DFT results

HSE06 with spin–orbit coupling gives conduction-band electrons in Ba3SnO4 (Pmn2_1) a Seebeck coefficient at 300 K and a carrier concentration of 1e+18 cm⁻³ of -549 μV K⁻¹, a Seebeck coefficient at 300 K and a carrier concentration of 1e+19 cm⁻³ of -352 μV K⁻¹, a Seebeck coefficient at 300 K and a carrier concentration of 1e+20 cm⁻³ of -175 μV K⁻¹ and a Seebeck coefficient at 300 K and a carrier concentration of 1e+21 cm⁻³ of -59 μV K⁻¹.

DFT-r2SCAN gives PbCl2-type ThS2 (Pnma) (temperature: 600 K) a percentage ratio of third-order to harmonic forces under classical thermal sampling of 21, a four-phonon share of heat-carrying phonon scattering in per cent of 19 and a coherence contribution to lattice thermal conductivity in percent of 18.

DFT-r2SCAN gives the C 1s core level of Ti2AlC (R3m) (reference: graphite, in space group 194) a binding energy relative to the Fermi level of 281.65 eV, a core-level shift (CLS) of -2.75 eV, a core-level binding energy shift due to initial-state effects of -1.58 eV and a final-state contribution to the core-level shift of -1.17 eV.

DFT-r2SCAN gives ordered YAgSe0.5S1.5 (Cm) a mean on-site interatomic force constant (IFC) for Ag of 45 N/m, a mean on-site interatomic force constant (IFC) for Y of 110 N/m, a mean on-site interatomic force constant (IFC) for Se of 106 N/m and a mean on-site interatomic force constant (IFC) for S of 101 N/m.